First-principles data

Calculations on Zn_{Ga} (10-fold site) in ScIr₂Ga₄ in R3̄m (1 in every 16 substituted) with rev-vdW-DF2 yield an electronic DOS in a window of about ±0.4 eV centered on the Fermi energy of 0.471 states/eV per atom.
Calculations on vanadium on the Ta site (site 3 of 3) in Ta₃WO₆ in R3 (1 in every 12 substituted) with DFT-PBEsol (remark: doubtful: the cells may differ in a second way, such as a distortion that only some of them made, so their differences needn't come from the stated change) yield an electronic DOS in a window of about ±0.4 eV centered on the Fermi energy of 0.496 states/eV per atom.
With DFT-PBEsol, we obtain for N_{C}× in Ti₂Nb₂CN₃ in P4/mmm (32-atom host supercell) an electronic DOS in a window of about ±0.4 eV centered on the Fermi energy of 0.436 states/eV per atom.
With DFT-PBEsol, we obtain for Pd_{Pt}× in Ba₄PtPd₂ in I4̄2d (28-atom host supercell) an electronic DOS in a window of about ±0.4 eV centered on the Fermi energy of 0.533 states/eV per atom.